Calculated properties

monoclinic NbSiC2 [Cm] by MACE-MPA-0 (machine-learned potential) (remark: doubtful: the cell and its end members may not have kept one structure) → formation energy referenced to the P63mc phases of SiC and NbC 388.3 meV atom⁻¹